the breaking of the Si-O bond in a cluster model of SiO2, Si(OSiH3)F2-OSiH3, on reaction with HF in the aqueous phase (with 3 extra explicit water molecules and 1 M etchant, via an associative route) was studied in B3LYP-D4/C-PCM (remark: this method missed its lab check), where its Gibbs free energy increase at 25 °C between the two points that define the ωB97M-V barrier equals 59.7 kJ mol⁻¹.

Sn–O bond cleavage in Sn(OH)3-OSn(OH)3 (a cluster model of SnO2) by F⁻ in aqueous solution (1 further explicit water, etchant at 1 mol/L, a path on which the metal first binds the new group) was studied in B3LYP-D4/C-PCM (remark: this method missed its lab check; the metal has fewer neighbors than in many solids, so may react far more easily than its film; the metal may hold too few waters; with so few waters the separated reactants lie too high, so the etchant seems too reactive; ωB97M-V's barriers on metals are below measured ones; forms with a further bridge, which can be much lower, were left out), where its Gibbs free energy increase at 25 °C between the two points that define the ωB97M-V barrier equals 62.0 kJ mol⁻¹.

the SiF3-NH2 + HF reaction in water (Si–N bond breaking, silicon nitride cluster model) (with 3 extra explicit water molecules and 1 M etchant, via an associative route) was studied in B3LYP-D4/C-PCM (remark: this method missed its lab check; ωB97M-V's Si-N barriers are far below those from measured etch rates), where its Gibbs free energy increase at 25 °C between the two points that define the ωB97M-V barrier equals 72.1 kJ mol⁻¹.

the aqueous cleavage of the Sn-O bond of Sn(OH)3-OSn(OH)2CH3 (a cluster model of a tin-oxo resist) by HF with H3O⁺ (route starting with metal binding of the new group, in 1 M pre-associated etchant with 3 extra explicit solvent waters) was studied in B3LYP-D4/C-PCM (remark: this method missed its lab check; the metal has fewer neighbors than in many solids, so may react far more easily than its film; the metal may hold too few waters; ωB97M-V's barriers on metals are below measured ones; forms with a further bridge, which can be much lower, were left out), where its Gibbs free energy increase at 25 °C between the two points that define the ωB97M-V barrier equals 41.8 kJ mol⁻¹.

the aqueous oxidation of the Ge-H bond of GeF3-H by HO2⁻ (3 further explicit waters, etchant at 1 mol/L, multistep oxidation) was studied in B3LYP-D4/C-PCM (remark: this method missed its lab check; ωB97M-V's barriers for Ge and SiGe are far above those from measured etch rates), where its Gibbs free energy increase at 25 °C between the two points that define the ωB97M-V barrier equals 102.3 kJ mol⁻¹.

Within B3LYP-D4/C-PCM, the aqueous cleavage of the Si-O bond of Si(OH)3-OGa(OH)2(H2O) (a cluster model of a silicate of Ga) by water (3 further explicit waters, in pure water, associative path) (remark: this method missed its lab check; the metal has fewer neighbors than in many solids, so may react far more easily than its film; the metal may hold too few waters; forms with a further bridge, which can be much lower, were left out) is found to have a Gibbs free energy increase at 25 °C between the two points that define the ωB97M-V barrier of 97.5 kJ mol⁻¹.

Within B3LYP-D4/C-PCM, the aqueous cleavage of the Si-Si bond of Si(BH3⁻)(SiH3)(OH)-SiH3 (a cluster model of silicon with boron) by F⁻ (1 M etchant, +3 explicit H2O, direct reaction, no adduct formed) (remark: this method missed its lab check; continuum solvation is poor at so high a charge) is found to have a Gibbs free energy increase at 25 °C between the two points that define the ωB97M-V barrier of 103.3 kJ mol⁻¹.

Within B3LYP-D4/C-PCM, the splitting of Zn(OH)(H2O)2-OZn(OH)(H2O)2 at the Zn-O linkage by aqueous HCl etchant (cluster model for IGZO, ITO and other In, Ga, Zn or Sn oxides) (route starting with metal binding of the new group, in 1 M pre-associated etchant with 3 extra explicit solvent waters) (remark: this method missed its lab check; the metal has fewer neighbors than in many solids, so may react far more easily than its film; the metal may hold too few waters; ωB97M-V's barriers on metals are below measured ones; forms with a further bridge, which can be much lower, were left out) is found to have a Gibbs free energy increase at 25 °C between the two points that define the ωB97M-V barrier of 47.9 kJ mol⁻¹.

Si–Si bond cleavage by HF in water at the (100)-like SiHF-Si edge site of the H-terminated Si10 cage cluster (with 3 extra explicit water molecules and 1 M etchant, via an associative route) was studied in B3LYP-D4/C-PCM (remark: this method missed its lab check; B3LYP-D4 and ωB97M-V disagree, so the saddle may be misplaced), where its Gibbs free energy increase at 25 °C between the two points that define the ωB97M-V barrier equals 102.2 kJ mol⁻¹.

the aqueous oxidation of the Si-Si bond of Si(OH)3-SiH3 (a cluster model of silicon) by H2O2 (2 further explicit waters, etchant at 1 mol/L, multistep oxidation) was studied in B3LYP-D4/C-PCM (remark: this method missed its lab check), where its Gibbs free energy increase at 25 °C between the two points that define the ωB97M-V barrier equals 78.8 kJ mol⁻¹.

nucleophilic cleavage of the Ge–H bond in Ge(GeH3)F2–H (a cluster model for Ge) by the F⁻ anion in aqueous media (with 3 extra explicit water molecules and 1 M etchant, via an associative route) was studied in B3LYP-D4/C-PCM (remark: this method missed its lab check; ωB97M-V's barriers for Ge and SiGe are far above those from measured etch rates), where its Gibbs free energy increase at 25 °C between the two points that define the ωB97M-V barrier equals 154.6 kJ mol⁻¹.

the cleavage of the Si–O bond by aqueous H2F3⁻ in the Si(OH)2F-OSiH3 cluster model of SiO2 (with 3 extra explicit water molecules and 1 M etchant, via an associative route) was studied in B3LYP-D4/C-PCM (remark: this method missed its lab check), where its Gibbs free energy increase at 25 °C between the two points that define the ωB97M-V barrier equals 40.0 kJ mol⁻¹.

Within B3LYP-D4/C-PCM, the breaking of the Ge-O bond in a cluster model of GeO2, Ge(OH)2F-OGe(OH)3, on reaction with H3PO4 in the aqueous phase (with 3 extra explicit water molecules and 1 M etchant, via an associative route) (remark: this method missed its lab check) is found to have a Gibbs free energy increase at 25 °C between the two points that define the ωB97M-V barrier of 38.5 kJ mol⁻¹.

Within B3LYP-D4/C-PCM, aqueous-phase scission of the yttrium–oxygen bond in Y(OH)2(H2O)-OY(OH)2(H2O) (a molecular model for Y2O3) by H2O2 (whose oxygen–oxygen bond stays intact) (with 3 extra explicit water molecules and 1 M etchant, route where the new group first attaches to the metal) (remark: this method missed its lab check; the metal has fewer neighbors than in many solids, so may react far more easily than its film; the metal may hold too few waters; ωB97M-V's barriers on metals are below measured ones; forms with a further bridge, which can be much lower, were left out) is found to have a Gibbs free energy increase at 25 °C between the two points that define the ωB97M-V barrier of 41.5 kJ mol⁻¹.

Within B3LYP-D4/C-PCM, the cleavage of the W–O bond by aqueous H2PO4⁻ in the WO2(OH)-OWO2OH cluster model of WO3 (with 3 extra explicit water molecules and 1 M etchant, route where the new group first attaches to the metal) (remark: this method missed its lab check; the metal has fewer neighbors than in many solids, so may react far more easily than its film; the metal may hold too few waters; ωB97M-V's barriers on metals are below measured ones; forms with a further bridge, which can be much lower, were left out) is found to have a Gibbs free energy increase at 25 °C between the two points that define the ωB97M-V barrier of 38.8 kJ mol⁻¹.

Ti–O bond cleavage in Ti(OH)2F-OTi(OH)3 (a cluster model of TiO2) by F⁻ in aqueous solution (with 3 extra explicit water molecules and 1 M etchant, route where the new group first attaches to the metal) was studied in B3LYP-D4/C-PCM (remark: this method missed its lab check; the metal has fewer neighbors than in many solids, so may react far more easily than its film; the metal may hold too few waters; ωB97M-V's barriers on metals are below measured ones; forms with a further bridge, which can be much lower, were left out), where its Gibbs free energy increase at 25 °C between the two points that define the ωB97M-V barrier equals 48.5 kJ mol⁻¹.

Within B3LYP-D4/C-PCM, the aqueous cleavage of the Si-Cl bond of SiH(SiH3)2-Cl (a cluster model of silicon after a halogen's etch) by acid hydrolysis with H3O⁺ (3 further explicit waters, etchant at 1 mol/L, direct path with no adduct) (remark: this method missed its lab check; probably too high, as the hydronium must stay beside the bond) is found to have a Gibbs free energy increase at 25 °C between the two points that define the ωB97M-V barrier of 113.3 kJ mol⁻¹.

Within B3LYP-D4/C-PCM, F⁻-induced Si–N scission of Si(NHSiH3)(OSiH3)(OH)-NHSiH3 (SiON cluster model) in water (with 3 extra explicit water molecules and 1 M etchant, via an associative route) (remark: this method missed its lab check; ωB97M-V's Si-N barriers are far below those from measured etch rates) is found to have a Gibbs free energy increase at 25 °C between the two points that define the ωB97M-V barrier of 82.4 kJ mol⁻¹.

the aqueous cleavage of the Si-N bond of SiF3-N(SiH3)2 (a cluster model of silicon nitride) by OH⁻ with N(CH3)4⁺ (3 further explicit waters, etchant at 1 mol/L, its parts already together, associative path) was studied in B3LYP-D4/C-PCM (remark: this method missed its lab check; ωB97M-V's Si-N barriers are far below those from measured etch rates), where its Gibbs free energy increase at 25 °C between the two points that define the ωB97M-V barrier equals 86.9 kJ mol⁻¹.

Within B3LYP-D4/C-PCM, the aqueous cleavage of the Si-O bond of Si(CH3)(OH)2-OSi(OH)3 (a cluster model of a low-k organosilicate) by HF2⁻ (3 further explicit waters, etchant at 1 mol/L, associative path) (remark: this method missed its lab check) is found to have a Gibbs free energy increase at 25 °C between the two points that define the ωB97M-V barrier of 44.7 kJ mol⁻¹.

Within B3LYP-D4/C-PCM, the aqueous cleavage of the B-N bond of B(OH)2-NHB(NH2)2 (a cluster model of boron nitride) by acid hydrolysis with H3O⁺ (with 3 extra explicit water molecules and 1 M etchant, via an associative route) (remark: this method missed its lab check) is found to have a Gibbs free energy increase at 25 °C between the two points that define the ωB97M-V barrier of 49.7 kJ mol⁻¹.

Within B3LYP-D4/C-PCM, the cleavage of the Si–N bond by aqueous HF2⁻ in the Si(OH)3-NHSi(CH3)3 cluster model of SiCN (with 3 extra explicit water molecules and 1 M etchant, via an associative route) (remark: this method missed its lab check; ωB97M-V's Si-N barriers are far below those from measured etch rates) is found to have a Gibbs free energy increase at 25 °C between the two points that define the ωB97M-V barrier of 48.9 kJ mol⁻¹.

water attack on cluster-modeled InP (In(OH)2(H2O)-PH2) with In-P bond rupture in aqueous solution (pure-water hydrolysis, 2 explicit water molecules added) was studied in B3LYP-D4/C-PCM (remark: this method missed its lab check; the metal has fewer neighbors than in many solids, so may react far more easily than its film; the metal may hold too few waters; ωB97M-V's barriers on metals are below measured ones), where its Gibbs free energy increase at 25 °C between the two points that define the ωB97M-V barrier equals 85.9 kJ mol⁻¹.

the aqueous cleavage of the Ge-N bond of Ge(OH)3-NHGeH3 (a cluster model of germanium oxynitride) by HF with H3O⁺ (associative reaction path, 1 M etchant as a preformed complex, 3 added explicit waters) was studied in B3LYP-D4/C-PCM (remark: this method missed its lab check), where its Gibbs free energy increase at 25 °C between the two points that define the ωB97M-V barrier equals 59.4 kJ mol⁻¹.